{"compound": "bare Mo(110)", "system": "reaction [C4H9O3P]H* + Hf(NMe2)4 → [C4H9O3P]Hf(NMe2)3* + HNMe2 (Hf(NMe2)4 = tetrakis(dimethylamido)hafnium) at a full inhibitor layer of butylphosphonic acid (bound by BuPO3H2 → PC4H10O3* + ½ H2; 5.9 per nm²), less one molecule per cell,, 1.54 nm² cell, gas at 10 Pa", "method": "transition-state theory on rev-vdW-DF2//r2SCAN+rVV10", "remark": "not checked against measurements; a structure isn't fully relaxed; from a constrained structure, not a true saddle; the reference layer relaxed to a lower form; with estimated vibrations", "Arrhenius activation energy of the reaction from the adsorbed state at 250 °C [eV]": 4.02, "log10(k/s⁻¹) from the adsorbed state at 250 °C": -29.6, "log10 of the reactive sticking probability at 250 °C": -45.1}